DFT results

Task: estimate the B3LYP-D4/C-PCM result for the aqueous cleavage of the Hf-O bond of Hf(OH)3-OTi(OH)3 (a cluster model of doped or mixed HfO2) by H3PO4 (3 further explicit waters, etchant at 1 mol/L, a path on which the metal first binds the new group) (remark: this method missed its lab check; the metal has fewer neighbors than in many solids, so may react far more easily than its film; the metal may hold too few waters; ωB97M-V's barriers on metals are below measured ones; forms with a further bridge, which can be much lower, were left out).
Answer: increase in Gibbs energy at 25 °C across the pair of points setting the barrier in ωB97M-V 71.4 kJ mol⁻¹

Q: What does DD-PBE0 give for amorphous gallium zinc oxide (Ga:Zn = 1:2 in atomic ratio) with interstitial hydrogen (156-atom sample no. 6, Fermi level at the conduction band minimum, against ½H2) (remark: a learned potential made the glass; not checked against measurements; includes a lasting rearrangement of the glass)?
A: The formation energy of a hydroxyl with two nearby trapped electrons at the most stable site in charge state -1 is -0.40 eV.

Q: What does optB88-vdW on rev-vdW-DF2 geometries give for an ordered monolayer of the phosphonic acid C8H19O3P (R-PO(OH)2 → RPO3H* + ½ H2, R = octyl) on bare Mo(110) (3.58 molecules per nm², 1 per cell) (remark: not checked against measurements; noisy by about 0.05 eV)?
A: The Φ_bare is 4.85 eV.

Task: estimate the r²SCAN with a full core hole result for an O atom (neighbours In at 2.07 Å (which has 5 O), In at 2.15 Å (6 O), In at 2.19 Å (6 O)) in amorphous mixed oxide of indium, gallium and zinc in the atomic proportions 10:1:1 (defect-free, quenched sample 2, 1 eV broadening, energy scale calibrated to ZnO's measured peak) (remark: such values missed their lab check; a learned potential made the glass).
Answer: O K-edge absorption onset at a cross section of 0.25 Mb 531.09 eV, O K-edge absorption centroid position in the 528–548 eV window 538.09 eV, position of the 1st of 3 absorption peaks at the O K edge 533.0 eV, energy of the 2nd of 3 peaks in the O K-edge XANES 539.0 eV and O K-edge XAS peak energy E_peak (3rd of 3) 541.6 eV

Task: estimate the scalar-relativistic r²SCAN result for an isolated pair of neutral H and Au atoms (lowest electronic state found, the interaction energy over the bare nuclei's repulsion) (remark: not checked against measurements).
Answer: screening function at an interatomic distance of 0.3 Å 0.138, screening function at an interatomic distance of 0.35 Å 0.111, screening function at an interatomic distance of 0.4 Å 0.0896, screening function at an interatomic distance of 0.45 Å 0.0723, screening function at an interatomic distance of 0.5 Å 0.0582 and screening function at an interatomic distance of 0.6 Å 0.0376

Task: estimate the DFT (r2SCAN) result for wurtzite GaN with Mg on 12.5% of the cation sites and compensating vacancies on 4.17% of the N sites (stress-free, one quasi-random Ga42Mg6N46 cell) (remark: not checked against measurements).
Answer: a-axis lattice constant 3.218 Å and cell parameter c 5.216 Å

Task: estimate the DD-RSH-CAM result for the O(i) defect in InAs.
Answer: shortest O–As separation, defect charge 0 1.74 Å

Q: What does harmonic transition-state theory on optB88-vdW//rev-vdW-DF2 give for the C–C scission C2(a) → 2 C(a) on the Ni(111) slab (remark: the same calculation in rev-vdW-DF2 missed its lab check on barriers)?
A: The log10 k_fwd (s⁻¹) at 200 °C is -2.6, the log10 k_fwd (s⁻¹) at 300 °C is 0.1, the log10 k_fwd (s⁻¹) at 400 °C is 2.0 and the common logarithm of the rate constant of the back reaction in s⁻¹ per site, at 300 °C and unit coverages is 3.6.

Task: estimate the PBE0-D3(BJ)/SMD//B3LYP-D4 result for acid hydrolysis of the Si–N bond of SiF2-NH in the SiF2NH(SiH2NH)2 ring (silicon nitride cluster model) with H3O⁺ in aqueous solution (3 further explicit waters, etchant at 1 mol/L, associative path) (remark: this method missed its lab check).
Answer: Gibbs free energy of the fourth intermediate (adduct) relative to the separated reactants at 25 °C 25.8 kJ mol⁻¹, ΔG(INT5, adduct) at 25 °C relative to separated reactants 15.7 kJ mol⁻¹, Gibbs energy of the fifth transition state relative to the separated reactants (Si-O forms, 25 °C) 33.2 kJ/mol, free energy of the sixth intermediate, an adduct, with respect to the isolated reactants at 25 °C -19.8 kJ mol⁻¹, G(Int7, adduct) − G(separated reactants) at 25 °C 4.8 kJ mol⁻¹ and Gibbs energy of the seventh transition state relative to the separated reactants (Si-N breaks, 25 °C) 26.3 kJ/mol

Task: estimate the HSE06//r²SCAN+rVV10 result for the surface obtained by adsorbing 0.9 HCl per nm² on the bare (101) face of anatase TiO2 (1.16 nm² cell).
Answer: E_HOMO of the slab (vs. vacuum level) -8.44 eV and LUMO level of the slab relative to vacuum -4.88 eV

Task: estimate the scalar-relativistic PBE0 result for an isolated As⁰–As⁰ atom pair (lowest electronic state found, head-on collision, by centre-of-mass energy) (remark: not checked against measurements).
Answer: r_min(E = 1 eV) 1.668 Å, r_min(E = 3 eV) 1.612 Å, r_min(E = 10 eV) 1.481 Å, r_min(E = 30 eV) 1.290 Å, r_min(E = 100 eV) 1.032 Å and r_min(E = 300 eV) 0.809 Å

Q: What does RPBE//rev-vdW-DF2 give for WOBr2 adsorbed on W(110) (remark: the same calculation in rev-vdW-DF2 missed its lab check on binding energies; some starts fell apart, so it may be short-lived)?
A: The G_ads (harmonic), 10 Pa, 200 °C is -2.05 eV, the G_ads (harmonic), 10 Pa, 300 °C is -1.75 eV and the G_ads (harmonic), 10 Pa, 400 °C is -1.45 eV.